DFT results

HfZrO4 (Pc), La on Zr's site next to W on Hf's site, polar orthorhombic phase, Hf and Zr in alternate (001) planes, charge -1, spin 1, about C1 symmetry, nucleus: La with 8 O at 2.24 to 2.90 Å, part of the defect, 3.76 Å from the atom with the most spin by HSE06 (remark: hardly checked against measurements for such a metal; the isotropic part lacks core polarization) -> principal ¹³⁹La hyperfine coupling of smallest magnitude -0.50 MHz, lanthanum-139 principal hyperfine constant A_2 (second largest in magnitude) 0.68 MHz, principal ¹³⁹La hyperfine coupling of largest magnitude -1.69 MHz